revPBE predicts that BaMnPSb (space group No. 139) (remark: doubtful: it includes the strain energy of another functional's geometry) has an E_f of -0.69 eV per atom.
PET-OMat-S (machine-learned potential) predicts that Fe6NiPt (space group No. 123) (remark: doubtful: it relaxed to a cell whose proportions differ from the given one's by over 8%) has an E_f of -0.02 eV per atom.